According to PET-MAD-S 1.6 (machine-learned potential), Sc₅In₂N₇ in Immm (ordered Immm structure with 43% unlike-atom pairs) has an energy relative to the Immm order with 48% unlike pairs of 2.144 meV/atom.